Simulation summary

Calculations on a Cu–Zn defect pair (Cu_i–Zn_Si) in silicon-I (charge +1, spin 1, about C3v symmetry, nucleus: Si with 4 Si at 2.35 to 2.37 Å, 2.35 Å from the atom with the most spin, mean of 6 alike) with r2SCAN on HSE06 geometries (remark: the ground state is unsure; probably depends on the cell's size) yield an atomic spin population (Voronoi partitioning) of 0.027 electrons.